First-principles data

[ωB97M-V//ωB97X-D3(BJ)] gas-phase dissociative electron attachment e⁻ + SiI(NMe2)3 → SiI(NMe2)2 + NMe2⁻ (remark: not checked against measurements): thermochemical threshold at 0 K = 3.70 eV